- orthorhombic AgSbS2 (010) (space group #62), film thickness 9.6 Å: hybrid DFT (HSE06) theoretical energy band gap 2.20 eV [lab value: bulk AgSbS2 (phase not stated): band gap = 1.72 eV]
- Ta4Cr3 (space group P6/mmm): HISS theoretical energy band gap 0.00 eV
- rhombohedral BaMgAgGa (11-20) (space group #160), film thickness 4.7 Å: hybrid DFT (HSE06) theoretical energy band gap 0.00 eV
- tetragonal RuZn4Cd2 (space group #139): r2SCAN+SOC theoretical energy band gap 0.00 eV
- rhombohedral BiGaO3 (space group #148): hybrid DFT (HSE06) (remark: doubtful: it relaxed to a cell whose proportions differ from the given one's by over 8%) theoretical energy band gap 4.57 eV
- orthorhombic SrCuZn3 (100) (space group #63), film thickness 6.0 Å: DFT (r2SCAN) theoretical energy band gap 0.00 eV
- Zr2Pd2InBi (space group I-42d): hybrid DFT (HSE06) theoretical energy band gap 0.60 eV
- triclinic BSeS (space group #2): DD-r2SCANH theoretical energy band gap 3.62 eV
- tetragonal Nb4O5 (001) (space group #137), film thickness 9.6 Å: SG4 theoretical energy band gap 0.00 eV
- triclinic Sn2HgBi2 (001) (space group #2), film thickness 11.5 Å: optB86b-vdW theoretical energy band gap 0.00 eV
- tetragonal PtNi2CuRu4 (space group #99): DFT (r2SCAN) theoretical energy band gap 0.00 eV
- HfTiN2Se (space group C2/m): rVV10 theoretical energy band gap 0.00 eV
- tetragonal MgZn5B2N6 (space group #139): DFT-PBEsol theoretical energy band gap 0.00 eV
- orthorhombic HfNbPt14 (space group #65): DFT (r2SCAN) theoretical energy band gap 0.00 eV
- tetragonal CaTiO3 (space group I4/mcm): B3PW91 theoretical energy band gap 4.08 eV [lab value: CaTiO3 (Pnma): band gap = 3.62 eV]
- orthorhombic NbW (010) (space group #38), film thickness 11.2 Å: HSE12s theoretical energy band gap 0.00 eV